DFT results

compound & symmetry & system & functional & index of refraction at λ = 589 nm (HSE06) & HSE06 birefringence at 589 nm \\
\hline
CeNi(BO3)2 & R-3 & wavelength: 589 & HSE06 & 2.04 & 0.075 \\